Computed values

MACE-MPA-0 (machine-learned potential) gives NbAgCoNi3 in R3m a bulk modulus B_0 of 203 GPa.

DFT-PBEsol gives Zn4Se3Te in Cm a bulk modulus B_0 of 60 GPa.